Formula & Space group & System & Theory & Remark & Magnetic moment [μB per atom] \\
\hline
PtFe₃ & - & (111) film, ≈8 Å thick, Pt → Pd substitution at the outermost Pt sites & r2SCAN meta-GGA & - & 2.30 \\
Li₆MnCl₈ & Fm3̄m & - & r2SCAN+rVV10 & - & 0.33 \\
rutile vanadium dioxide & - & - & PBE+D2 & - & 0.33 \\
CoAg(112̄0) surface & P6̄m2 & t_film = 9.3 Å & optB86b-vdW & - & 0.82 \\
Fe2Ni & - & (10-10) film, about 10 Å thick ({211} on the underlying cubic axes) & DFT (PBE) & - & 1.84 \\
CoNi₂Cu & P4mm & - & DFT (PBE) & - & 0.68 \\
Cu3Au-type MnNi₃(111) surface & - & t_film = 8.1 Å & DFT (PBEsol) & - & 1.30 \\
TbLaTe6 & Amm2 & sheet, 1 layer & PBE+D3(BJ) & not the ground state & 0.75 \\
NaCrSe₂(112̄0) surface & R3̄m & t_film = 7.3 Å & r2SCAN meta-GGA & - & 0.75 \\
Ti₃Co₃SiGe₂ & P6̄ & - & r2SCAN meta-GGA & - & 0.18 \\
MnZn(110) surface & Pm3̄m & t_film = 10.4 Å & LDA (VWN) & - & 1.52 \\
MnTe₂ (manganese ditelluride) & Pa3̄ & (001) surface plane, t_film = 12.8 Å & DFT-LDA & - & 1.10 \\